With r2SCAN meta-GGA, we obtain for FeNi4 (I4/m) (remark: metallic, and in good metals electrons carry most of the heat) an electronic contribution to the thermal conductivity (WF law, PBEsol, 300 K) of 320 W/mK, a B/G of 2.24, a longitudinal elastic wave velocity (vl) of 6.12 km s⁻¹, a shear sound velocity of 3.24 km s⁻¹, a mean sound speed of 3.62 km s⁻¹, a T_Debye of 488 K and a glass limit of κ_lat of 1.4 W/mK.
Calculations on Sr2Pd5Au12 (R-3m) with r2SCAN meta-GGA yield an imaginary part of the interband dielectric function at 0.5 eV of 56, an imaginary part of the interband dielectric function at 0.75 eV of 25, an imaginary part of the interband dielectric function at 1 eV of 23, an imaginary part of the interband dielectric function at 1.25 eV of 22, an imaginary part of the interband dielectric function at 1.5 eV of 23 and an imaginary part of the interband dielectric function at 2 eV of 16.